Computed values

outward P diffusion at the Mo/Si-terminated (110) facet of tetragonal MoSi2, 1.9 P atoms/nm², from its most stable site 2.15 to 4.3 Å deep to that on the surface; RPBE on rescaled rev-vdW-DF2 geometries (remark: not checked against measurements; metastable, as a structure with a displaced host atom lies over 1 eV lower; a lower route may have been missed; the saddle leads to a state with a displaced host atom; not the effective barrier, as the route passes a lower minimum that would trap the atom); energy of the saddle point relative to the starting site (without zero-point energy): 0.09 eV